First-principles data

Calculations on BaGa₂SiIn (Fmm2) with PBEsol yield a density of states within about 0.4 eV of the Fermi energy of 0.262 states/eV per atom and an energy relative to the composition-weighted average of BaGa₃In and BaSi₃In in their I4mm forms of -15.24 meV/atom.
With MS1, we obtain for IrCoAl₂ (Fm3̄m) (keeping the IrRhAl₂ lattice) a density of states within about 0.2 eV of the Fermi energy of 0.350 states/eV per atom, a mean Fermi speed of 6.276 10⁵ m/s, a spin polarisation near the Fermi level of 26.78 % and a largest local spin magnetic moment μ_spin of 1.036 Bohr magnetons.